Simulation summary

cubic Sr3NBi (Pm-3m, No. 221), Si-for-N substitution, 1 in 7 by HSE06 (remark: doubtful: it includes the strain energy of another functional's geometry) -> energy of substitution 3.35 eV
MgMnC2O6 (R-3), Fe substituting for Mn, 1 in 4 by HSE06 (remark: doubtful: it includes the strain energy of another functional's geometry) -> energy of substitution 0.91 eV
trigonal MgHg2Zn3Te6 (P3m1, No. 156), In-for-Hg substitution (site 2 of 2), 1 in 8 by HSE06 (remark: doubtful: it includes the strain energy of another functional's geometry) -> energy of substitution 0.64 eV
tetragonal TiAl2 (I41/amd, No. 141), Co-for-Al substitution (next to 8 Al and 4 Ti), 1 in 16 by PBEsol -> energy of substitution 0.28 eV
6R-TaSe2, Cr-for-Ta substitution (site 1 of 2), 1 in 8 by PBEsol (remark: doubtful: it includes the strain energy of another functional's geometry) -> energy of substitution 0.87 eV
tetragonal ZnIr2Te4 (I41/amd, No. 141), In-for-Zn substitution, 1 in 4 by r2SCAN+SOC (remark: doubtful: it includes the strain energy of another functional's geometry) -> energy of substitution 0.70 eV
cubic Co3CuN (Pm-3m, No. 221), C-for-N substitution, 1 in 8 by r2SCAN+rVV10 -> energy of substitution 0.81 eV
HfTi2SiO8 (Cmm2), V substituting for Ti (site 2 of 2), 1 in 4 by HSE06 -> energy of substitution 1.91 eV